First-principles data

a-In-Ga-O (cation ratio In:Ga = 2:1), O atom (bonded to 3 In; 3.64 Å from the defect) at an O vacancy holding one H (charge +1; as H on metal; the missing O was bonded to 2 In and 1 Ga; nearest metals In at 1.9 Å, Ga at 2.0 Å, In at 2.5 Å, In at 3.4 Å and In at 3.4 Å) by LAK on r2SCAN geometries (remark: such values missed their lab check; a learned potential made the glass) → ¹⁷O QCC (C_Q) 5.04 MHz
a-Ga-Zn-O (cation ratio Ga:Zn = 1:2), O atom (bonded to 1 Ga and 2 Zn; 3.10 Å from the defect) at an O vacancy holding two H (charge 0; as two H on metals; the missing O was bonded to 1 Ga and 3 Zn; nearest metals Ga at 1.7 Å, Zn at 2.2 Å, Zn at 2.4 Å, Zn at 2.5 Å and Zn at 3.3 Å) by HSE06 on r2SCAN geometries (remark: such values missed their lab check; a learned potential made the glass; includes a lasting rearrangement of the glass) → ¹⁷O QCC (C_Q) 4.62 MHz
a-In-Ga-O (cation ratio In:Ga = 1:5), O atom (of a hydroxyl; neighbours Ga at 1.91 Å (which has 4 O), Ga at 2.03 Å (5 O); H at 1.005 Å; 1.0 Å from the defect) at interstitial H (charge -1; as a hydroxyl; nearest metals Ga at 2.5 Å, Ga at 2.5 Å, Ga at 2.6 Å, Ga at 2.6 Å and Ga at 2.9 Å) by HSE06 on r2SCAN geometries (remark: such values missed their lab check; a learned potential made the glass; metals trap two of the electrons, and in HSE06 such forms are almost never as stable as charge +1; includes a lasting rearrangement of the glass) → ¹⁷O QCC (C_Q) 5.82 MHz, η (EFG) 0.30
a-Ga-Zn-O (cation ratio Ga:Zn = 2:1), O atom (bonded to 2 Ga and 1 Zn; 2.88 Å from the defect) at an O vacancy (charge 0; the missing O was bonded to 2 Ga and 1 Zn; nearest metals Ga at 1.5 Å, Ga at 1.6 Å, Zn at 1.6 Å, Zn at 3.7 Å and Ga at 3.8 Å) by r²SCAN (remark: such values missed their lab check; a learned potential made the glass) → ¹⁷O QCC (C_Q) 6.06 MHz, η (EFG) 0.58
amorphous InGaZnO_x (In/Ga/Zn molar ratio 5/1/3), O atom (bonded to 2 In and 1 Zn; 3.22 Å from the defect) at an O vacancy (charge 0; the missing O was bonded to 2 In and 2 Zn; nearest metals Zn at 1.5 Å, In at 1.9 Å, In at 2.0 Å, Zn at 2.9 Å and Zn at 3.5 Å) by LAK on r2SCAN geometries (remark: such values missed their lab check; a learned potential made the glass; the structure isn't a minimum in HSE06) → ¹⁷O QCC (C_Q) 4.78 MHz
amorphous InGaZnO_x (In/Ga/Zn molar ratio 1/4/1), O atom (bonded to 3 Ga; to 1 In and 2 Ga without the defect; 2.79 Å from the defect) at interstitial H (charge -1; as a hydroxyl; nearest metals Ga at 2.3 Å, Ga at 2.5 Å, Ga at 2.5 Å, Ga at 2.6 Å and Ga at 2.7 Å) by r²SCAN (remark: such values missed their lab check; a learned potential made the glass; it may ionize in a larger cell; metals trap two of the electrons, and in HSE06 such forms are almost never as stable as charge +1) → ¹⁷O QCC (C_Q) 5.48 MHz, η (EFG) 0.65
amorphous In-Ga-Zn oxide (In:Ga:Zn = 2:1:3), O atom (bonded to 1 In, 1 Ga and 1 Zn; 3.30 Å from the defect) at interstitial H (charge -1; as a hydroxyl; nearest metals Zn at 2.5 Å, Zn at 2.6 Å, Zn at 2.6 Å, Ga at 2.7 Å and In at 2.7 Å) by r²SCAN (remark: such values missed their lab check; a learned potential made the glass; it may ionize in a larger cell; metals trap two of the electrons, and in HSE06 such forms are almost never as stable as charge +1) → ¹⁷O QCC (C_Q) 4.72 MHz, η (EFG) 0.73
amorphous InGaZnO_x (In/Ga/Zn molar ratio 3/1/1), O atom (bonded to 1 In and 2 Ga; 2.83 Å from the defect) at an O vacancy (charge +2; the missing O was bonded to 3 In and 1 Zn; nearest metals Zn at 2.1 Å, In at 2.3 Å, In at 2.4 Å, In at 2.6 Å and Ga at 3.8 Å) by HSE06 on r2SCAN geometries (remark: such values missed their lab check; a learned potential made the glass) → ¹⁷O QCC (C_Q) 3.64 MHz
a-Ga-Zn-O (cation ratio Ga:Zn = 5:1), O atom (bonded to 3 Ga; 2.66 Å from the defect) at an O vacancy with one H 2.9 Å away (charge -1; as H on metal; the missing O was bonded to 3 Ga; the metals nearest to the vacant site are Ga at 1.6 Å, Ga at 1.6 Å, Ga at 2.1 Å, Ga at 3.4 Å and Ga at 3.4 Å) by LAK on r2SCAN geometries (remark: such values missed their lab check; a learned potential made the glass; metals trap two of the electrons) → ¹⁷O QCC (C_Q) 4.32 MHz
a-Ga-Zn-O (cation ratio Ga:Zn = 1:5), O atom (bonded to 4 Zn; 3.17 Å from the defect) at an O vacancy (charge +2; the missing O was bonded to 1 Ga and 2 Zn; nearest metals Ga at 1.8 Å, Zn at 2.1 Å, Zn at 2.5 Å, Zn at 3.2 Å and Zn at 3.6 Å) by HSE06 on r2SCAN geometries (remark: such values missed their lab check; a learned potential made the glass) → ¹⁷O QCC (C_Q) -1.61 MHz
amorphous In-Zn oxide (In:Zn = 1:5), O atom (bonded to 4 Zn; 2.93 Å from the defect) at an O vacancy holding two H (charge +2; as one H on metal and a hydroxyl; the missing O was bonded to 4 Zn; nearest metals Zn at 1.7 Å, Zn at 2.0 Å, Zn at 2.2 Å, Zn at 2.6 Å and In at 3.1 Å) by r²SCAN (remark: such values missed their lab check; a learned potential made the glass; includes a lasting rearrangement of the glass; the sign means little, as η is near 1) → ¹⁷O QCC (C_Q) 2.13 MHz, η (EFG) 0.93
a-In-Zn-O (cation ratio In:Zn = 1:2), O atom (bonded to 2 In and 2 Zn at 1.95 to 2.48 Å), quenched structure 6, no defects by HSE06 on r2SCAN geometries (remark: such values missed their lab check; a learned potential made the glass) → ¹⁷O QCC (C_Q) 2.11 MHz
amorphous InGaZnO_x (In/Ga/Zn molar ratio 3/2/1), O atom (bonded to 1 In, 1 Ga and 1 Zn; 3.24 Å from the defect) at an O vacancy holding one H (charge +1; as H on metal; the missing O was bonded to 1 In, 2 Ga and 1 Zn; nearest metals Ga at 1.8 Å, In at 2.0 Å, Ga at 2.6 Å, Zn at 3.1 Å and Ga at 3.2 Å) by HSE06 on r2SCAN geometries (remark: such values missed their lab check; a learned potential made the glass; the sign means little, as η is near 1) → ¹⁷O QCC (C_Q) 4.74 MHz
amorphous InGaZnO_x (In/Ga/Zn molar ratio 2/3/1), O atom (bonded to 1 In, 1 Ga and 1 Zn; 1.54 Å from the defect) at interstitial H (charge -1; as a hydroxyl; nearest metals Zn at 2.3 Å, Zn at 2.4 Å, In at 2.6 Å, Ga at 2.6 Å and Ga at 2.7 Å) by LAK on r2SCAN geometries (remark: such values missed their lab check; a learned potential made the glass; metals trap two of the electrons, and in HSE06 such forms are almost never as stable as charge +1; includes a lasting rearrangement of the glass) → ¹⁷O QCC (C_Q) -3.53 MHz
amorphous In-Ga-Zn oxide (In:Ga:Zn = 1:2:1), O atom (bonded to 1 In and 2 Ga; 2.74 Å from the defect) at an O vacancy with one H 2.3 Å away (charge -1; as H on metal; the missing O was bonded to 1 In, 2 Ga and 1 Zn; the metals nearest to the vacant site are Ga at 1.6 Å, In at 1.7 Å, Ga at 2.5 Å, Zn at 2.6 Å and In at 3.7 Å) by LAK on r2SCAN geometries (remark: such values missed their lab check; a learned potential made the glass; metals trap two of the electrons, and in HSE06 such forms are almost never as stable as charge +1) → ¹⁷O QCC (C_Q) 4.50 MHz
amorphous InGaZnO_x (In/Ga/Zn molar ratio 1/1/4), O atom (bonded to 2 In and 2 Zn; 3.37 Å from the defect) at an O vacancy holding one H (charge +1; as H on metal; the missing O was bonded to 2 In and 2 Zn; nearest metals In at 1.9 Å, Zn at 2.0 Å, Zn at 2.2 Å, In at 3.0 Å and Ga at 3.0 Å) by HSE06 on r2SCAN geometries (remark: such values missed their lab check; a learned potential made the glass) → ¹⁷O QCC (C_Q) 2.59 MHz
amorphous In-Ga oxide (In:Ga = 1:2), O atom (bonded to 1 In and 3 Ga; 2.80 Å from the defect) at interstitial H (charge -1; as H on metal; nearest metals Ga at 1.7 Å, In at 2.1 Å, Ga at 2.5 Å, Ga at 3.1 Å and Ga at 3.4 Å) by r²SCAN (remark: such values missed their lab check; a learned potential made the glass; usually not the lowest form at this charge) → ¹⁷O QCC (C_Q) 1.36 MHz, η (EFG) 0.69
amorphous In2O3, O atom (bonded to 4 In; 2.63 Å from the defect) at an O vacancy holding one H (charge +1; as H on metal; the missing O was bonded to 4 In; nearest metals In at 2.3 Å, In at 2.4 Å, In at 2.5 Å, In at 2.6 Å and In at 3.5 Å) by r²SCAN (remark: such values missed their lab check; a learned potential made the glass) → ¹⁷O QCC (C_Q) -1.68 MHz, η (EFG) 0.56
a-In-Zn-O (cation ratio In:Zn = 2:1), O atom (bonded to 3 In and 1 Zn; 3.93 Å from the defect) at interstitial H (charge +1; as a hydroxyl; nearest metals In at 2.6 Å, In at 2.6 Å, In at 2.6 Å, In at 2.7 Å and Zn at 2.8 Å) by HSE06 on r2SCAN geometries (remark: such values missed their lab check; a learned potential made the glass; includes a lasting rearrangement of the glass) → ¹⁷O QCC (C_Q) 4.27 MHz
amorphous In-Ga-Zn oxide (In:Ga:Zn = 1:3:6), O atom (bonded to 1 In, 1 Ga and 1 Zn; 3.52 Å from the defect) at interstitial H (charge +1; as a hydroxyl; nearest metals Zn at 2.5 Å, Zn at 2.5 Å, Zn at 2.6 Å, Ga at 3.1 Å and In at 3.6 Å) by r²SCAN (remark: such values missed their lab check; a learned potential made the glass; includes a lasting rearrangement of the glass) → ¹⁷O QCC (C_Q) 5.22 MHz, η (EFG) 0.31
a-In-Ga-O (cation ratio In:Ga = 1:1), O atom (bonded to 1 In and 2 Ga; 2.86 Å from the defect) at interstitial H (charge +1; as a hydroxyl; nearest metals Ga at 2.5 Å, In at 2.6 Å, In at 2.9 Å, Ga at 3.1 Å and Ga at 3.2 Å) by r²SCAN (remark: such values missed their lab check; a learned potential made the glass) → ¹⁷O QCC (C_Q) 3.67 MHz, η (EFG) 0.61
a-In-Zn-O (cation ratio In:Zn = 1:3), O atom (bonded to 1 In and 3 Zn; 2.81 Å from the defect) at an O vacancy with one H 3.9 Å away (charge -1; as H on metal; the missing O was bonded to 1 In and 3 Zn; the metals nearest to the vacant site are Zn at 1.5 Å, Zn at 1.7 Å, Zn at 1.8 Å, Zn at 2.6 Å and Zn at 2.9 Å) by HSE06 on r2SCAN geometries (remark: such values missed their lab check; a learned potential made the glass; metals trap two of the electrons, and in HSE06 such forms are almost never as stable as charge +1) → ¹⁷O QCC (C_Q) -1.44 MHz
amorphous Ga₂O₃ (a-Ga₂O₃), O atom (bonded to 3 Ga at 1.81 to 1.91 Å), quenched structure 8, no defects by HSE06 on r2SCAN geometries (remark: such values missed their lab check; a learned potential made the glass) → ¹⁷O QCC (C_Q) 6.25 MHz
amorphous In-Ga oxide (In:Ga = 3:1), O atom (bonded to 3 In and 1 Ga at 2.17 to 2.30 Å), defect-free, quenched sample 7 by r²SCAN (remark: such values missed their lab check; a learned potential made the glass) → ¹⁷O QCC (C_Q) 4.10 MHz, η (EFG) 0.40
amorphous In-Ga-Zn oxide (In:Ga:Zn = 2:1:1), O atom (bonded to 1 In, 1 Ga and 1 Zn; 3.36 Å from the defect) at an O vacancy (charge 0; the missing O was bonded to 1 In and 2 Ga; nearest metals In at 1.6 Å, Ga at 1.7 Å, Ga at 2.2 Å, Zn at 3.4 Å and Zn at 3.5 Å) by LAK on r2SCAN geometries (remark: such values missed their lab check; a learned potential made the glass) → ¹⁷O QCC (C_Q) 5.64 MHz
a-Ga-Zn-O (cation ratio Ga:Zn = 1:1), O atom (bonded to 2 Ga and 1 Zn; 2.01 Å from the defect) at interstitial H (charge +1; as a hydroxyl; nearest metals Zn at 2.4 Å, Zn at 2.5 Å, Zn at 2.5 Å, Ga at 3.0 Å and Zn at 3.0 Å) by LAK on r2SCAN geometries (remark: such values missed their lab check; a learned potential made the glass) → ¹⁷O QCC (C_Q) -3.34 MHz
amorphous InGaZnO_x (In/Ga/Zn molar ratio 5/1/6), O atom (bonded to 1 In, 1 Ga and 2 Zn at 1.88 to 2.27 Å), quenched structure 6, no defects by r²SCAN (remark: such values missed their lab check; a learned potential made the glass) → ¹⁷O QCC (C_Q) -2.55 MHz, η (EFG) 0.58
amorphous In-Ga-Zn oxide (In:Ga:Zn = 3:1:2), O atom (bonded to 1 In and 3 Zn; 3.48 Å from the defect) at an O vacancy holding one H (charge -1; as H on metal; the missing O was bonded to 1 In, 1 Ga and 2 Zn; nearest metals Ga at 2.0 Å, Zn at 2.1 Å, Zn at 2.1 Å, In at 2.5 Å and Ga at 3.3 Å) by HSE06 on r2SCAN geometries (remark: such values missed their lab check; a learned potential made the glass; it may ionize in a larger cell; metals trap two of the electrons, and in HSE06 such forms are almost never as stable as charge +1) → ¹⁷O QCC (C_Q) -2.60 MHz
amorphous InGaZnO_x (In/Ga/Zn molar ratio 1/1/2), O atom (bonded to 1 Ga and 3 Zn; 3.74 Å from the defect) at interstitial H (charge -1; as a hydroxyl; nearest metals Zn at 2.4 Å, Zn at 2.4 Å, Zn at 2.5 Å, Zn at 2.8 Å and In at 2.9 Å) by HSE06 on r2SCAN geometries (remark: such values missed their lab check; a learned potential made the glass; it may ionize in a larger cell; metals trap two of the electrons, and in HSE06 such forms are almost never as stable as charge +1; includes a lasting rearrangement of the glass) → ¹⁷O QCC (C_Q) -2.08 MHz